{"compound": "gas-phase formation of MoOF₃I and HF from MoOF₄ and HI by protonolysis", "method": "r²SCAN-D4//ωB97X-D3(BJ)", "remark": "the same calculation in ωB97M-V missed its lab check on activation energies; part of the path wasn't followed, so the barrier may be higher", "activation enthalpy at 298 K (from separated reactants, singlet path) [kJ/mol]": 45.4}
{"compound": "gas-phase reaction AsH2(OtBu) → AsH2(OH) + Me2C=CH2", "method": "ωB97M(2)//PBE0-D3(BJ)", "remark": "not checked against measurements", "activation enthalpy at 298 K (one step) [kJ/mol]": 233.8}
{"compound": "the gas-phase reaction Ru(C2H5)Cp(CO) + B(OH)(OSiH3)2 → RuH(OB(OSiH3)2)(C2H5)Cp(CO)", "system": "second reactant: a molecular model of boron's hydroxyl; surface modeled: silica", "method": "r²SCAN-D4//ωB97X-D3(BJ)", "remark": "not checked against measurements", "activation enthalpy at 298 K (from separated reactants, singlet path) [kJ/mol]": 58.1}
{"compound": "exchange reaction IrF₆(g) + AlCl₃(g) → IrClF₅(g) + AlCl₂F(g)", "method": "r²SCAN-D4//ωB97X-D3(BJ)", "remark": "not checked against measurements; strong spin-orbit coupling is left out", "activation enthalpy at 298 K (from separated reactants, quartet path) [kJ/mol]": 70.8}
{"compound": "gas-phase reaction MoOF4 + cyclo[OSiH2OSiH2] → MoO(OSiH2OSiH2F)F3", "system": "second reactant: a molecular model of a siloxane ring of two Si; surface modeled: silica", "method": "r²SCAN-D4//ωB97X-D3(BJ)", "remark": "not checked against measurements", "activation enthalpy at 298 K (from separated reactants, singlet path) [kJ/mol]": -29.9}
{"compound": "gas-phase reaction Hf(CH3O)3Cp + Si(NH2)4 → Hf(NHSi(NH2)3)(CH3O)3 + CpH", "system": "second reactant: a molecular model of an amino group; surface modeled: silicon nitride", "method": "ωB97M-V//ωB97X-D3(BJ)", "remark": "not checked against measurements; another of the model's groups binds in the highest saddle, which may lie too low", "activation enthalpy at 298 K (from separated reactants, singlet path) [kJ/mol]": 54.3}
{"compound": "gas-phase reaction Ru(EtCp)Et(CO)2 + NH3 → RuEt(NH2)(CO)2 + EtCpH", "method": "r²SCAN-D4//PBE0-D3(BJ)", "remark": "not checked against measurements; the saddle lies below the separated products; the barrier from the reactants' complex may be much higher", "activation enthalpy at 298 K (one step, from separated reactants) [kJ/mol]": 119.5}
{"compound": "gas-phase insertion pathway from SiBr₄ + SiH₂ to SiH₂BrSiBr₃", "method": "r²SCAN-D4//ωB97X-D3(BJ)", "remark": "the same calculation in ωB97M-V missed its lab check on activation energies", "activation enthalpy at 298 K (from separated reactants, singlet path) [kJ/mol]": -33.0}
{"compound": "exchange reaction VOCl₃(g) + Al(CH₃)₃(g) → VO(CH₃)Cl₂(g) + Al(CH₃)₂Cl(g)", "method": "r²SCAN-D4//ωB97X-D3(BJ)", "remark": "not checked against measurements", "activation enthalpy at 298 K (from separated reactants, singlet path) [kJ/mol]": -27.7}
{"compound": "gas-phase reaction ZnMe(NEt2) → ZnHMe + EtN=CHMe", "method": "r²SCAN-D4//PBE0-D3(BJ)", "remark": "not checked against measurements", "activation enthalpy at 298 K (one step) [kJ/mol]": 155.8}
{"compound": "the gas-phase reaction BBr3 + NH3 → BBr2(NH2) + HBr", "method": "CCSD(T)//PBE0-D3(BJ)", "remark": "not checked against measurements; the barrier from the reactants' complex may be much higher", "activation enthalpy at 298 K (one step, from separated reactants) [kJ/mol]": 5.8}
{"compound": "the gas-phase reaction SiH3OCH(CH3)2 → SiHOCH(CH3)2 + H2", "method": "r²SCAN+rVV10//PBE0-D3(BJ)", "remark": "the same calculation in ωB97M-V missed its lab check on main-group barriers", "activation enthalpy at 298 K (one step) [kJ/mol]": 244.1}
{"compound": "the gas-phase addition MoOF4 + N2H4 → Mo(NH2NH)(OH)F4", "method": "PW6B95-D3(BJ)//ωB97X-D3(BJ)", "remark": "not checked against measurements", "activation enthalpy at 298 K (from separated reactants, singlet path) [kJ/mol]": 51.0}
{"compound": "the gas-phase reaction Al(CH3CH(CH2)CH3)2(hfac) → Al(CH3CH(CH2)CH3)(hfac)(CH3) + CH3CHCH2", "system": "hfac: hexafluoroacetylacetonate", "method": "optB88-vdW//PBE0-D3(BJ)", "remark": "the same calculation in ωB97M-V missed its lab check on main-group barriers", "activation enthalpy at 298 K (one step) [kJ/mol]": 199.7}
{"compound": "gas-phase reaction ZrCp(NMe2)3 + NH3 → Zr(NH2)(NMe2)3 + CpH", "method": "r²SCAN-D4//PBE0-D3(BJ)", "remark": "not checked against measurements; the barrier from the reactants' complex may be much higher", "activation enthalpy at 298 K (one step, from separated reactants) [kJ/mol]": 102.0}
{"compound": "gas-phase reaction Ti(OiPr)4 + HF → TiF(OiPr)3 + iPrOH", "method": "PBE0-D3(BJ)", "remark": "not checked against measurements; the reactants first form a complex; the barrier from the reactants' complex may be much higher", "activation enthalpy at 298 K (one step, from separated reactants) [kJ/mol]": -24.9, "activation entropy at 298 K and 1 bar (one step, from separated reactants) [J/(mol K)]": -155}
{"compound": "the gas-phase insertion TiCl4 + SiCl2 → Ti(SiCl3)Cl3", "method": "CCSD(T)//ωB97X-D3(BJ)", "remark": "the same calculation in ωB97M-V missed its lab check on activation energies; a lower saddle may exist; its basis overbinds saddles with such heavy atoms, so the barrier is probably too low", "activation enthalpy at 298 K (from separated reactants, singlet path) [kJ/mol]": -5.8}
{"compound": "gas-phase reaction between MoO₂F₂ and SiH₄ yielding the addition product MoH(O)(SiH₃O)F₂", "method": "PBE0-D3(BJ)//ωB97X-D3(BJ)", "remark": "not checked against measurements", "activation enthalpy at 298 K (from separated reactants, singlet path) [kJ/mol]": 64.2}
{"compound": "gas-phase reaction MoCl5 + Si(OH)(OSiH3)3 → Mo(OH)Cl4 + SiCl(OSiH3)3", "system": "second reactant: a molecular model of a lone silanol; surface modeled: silica", "method": "ωB97M-V//ωB97X-D3(BJ)", "remark": "not checked against measurements", "activation enthalpy at 298 K (from separated reactants, doublet path) [kJ/mol]": 32.8}
{"compound": "the gas-phase reaction CH3C(NH)NH2 → CH3CN + NH3", "method": "CCSD(T)//PBE0-D3(BJ)", "remark": "the same calculation in ωB97M-V missed its lab check on main-group barriers", "activation enthalpy at 298 K (one step) [kJ/mol]": 260.1}
{"compound": "the gas-phase reaction AlH2Br → AlBr + H2", "method": "PBE0-D3(BJ)", "remark": "the same calculation in ωB97M-V missed its lab check on main-group barriers", "activation enthalpy at 298 K (one step) [kJ/mol]": 294.3, "activation entropy at 298 K and 1 bar (one step) [J/(mol K)]": 11}
{"compound": "the gas-phase silylation WH2Cp2 + SiH4 → WH(SiH3)Cp2 + H2", "method": "ωB97M-V//ωB97X-D3(BJ)", "remark": "not checked against measurements", "activation enthalpy at 298 K (from separated reactants, singlet path) [kJ/mol]": 209.4}
{"compound": "gas-phase reaction SnMe4 + HF → SnMe3F + CH4", "method": "r²SCAN-D4//PBE0-D3(BJ)", "remark": "not checked against measurements; the barrier from the reactants' complex may be much higher", "activation enthalpy at 298 K (one step, from separated reactants) [kJ/mol]": 61.4}
{"compound": "gas-phase reaction Ca(OEt)2 → CaH(OEt) + MeCHO", "method": "r²SCAN-D4//PBE0-D3(BJ)", "remark": "not checked against measurements; the saddle lies below the separated products", "activation enthalpy at 298 K (one step) [kJ/mol]": 151.1}